Within r2SCAN, LiRbN2H4S2O6 [P-1] is found to have an electron effective mass at 9° from [111] of 0.53 m0, an electron effective mass at 10° from [1−10] of 0.55 m0 and an electron effective mass at 4° from [10−1] of 0.57 m0.

Within HSE06, the bismuth tin fluoride Bi2SnF8 [C2/m] is found to have a theoretical direct gap Eg^dir of 5.66 eV, a theoretical band gap in the presence of spin-orbit coupling of 4.63 eV and a theoretical Eg^dir (with SOC) of 5.00 eV.

Within r2SCAN, the Mg-Au-Ga compound Mg4Au2Ga [R-3m] is found to have an unscreened plasma frequency of 6.33 eV, a Fermi velocity vF (rms) of 9.46 ×10⁵ m/s, an electrical resistivity times electron MFP of 12.2 ×10⁻¹⁶ Ω m², a lowest Drude plasma frequency of 5.53 eV, a plasma frequency along the direction where it is highest of 6.70 eV and a ρλ product along the best axis of 11.0 ×10⁻¹⁶ Ω m².

the chromium tin selenide CrSnSe3 [P21/m] was studied in r2SCAN+rVV10, where its principal component of the electric field gradient at the chromium site equals -0.60 ×10²¹ V/m², its quadrupole asymmetry parameter for chromium equals 0.55, its absolute value of the nuclear quadrupole coupling constant of chromium equals 2.18 MHz, its frequency of the uppermost Cr NQR line equals 1.14 MHz, its principal component of the electric field gradient at the tin site equals -4.48 ×10²¹ V/m² and its quadrupole asymmetry parameter for tin equals 0.57.